DFT results

compound; symmetry; system; functional; substitution energy [eV]
monoclinic Ga5P3Se3; No. 6; Cl atom occupying a Se lattice site (3-fold site), sublattice concentration 1/9; PET-OMAD-S (machine-learned potential); 0.1